First-principles data

formula & symmetry & system & functional & result \\
\hline
CuGaSiTe4 & I-4 & (100) surface & the study of adsorption in HSE06+D4 (starting from r²SCAN's structures) & HSE06-D4 adsorption energy of CO -0.76 eV \\
tetragonal TaPd$_{2}$Cu & I4/mmm, No. 139 & - & r2SCAN meta-GGA & mass per unit volume 13.08 g/cm^3; cohesive energy 5.33 eV atom⁻¹; electronic DOS g(E$_{F}$) 0.445 per eV per atom \\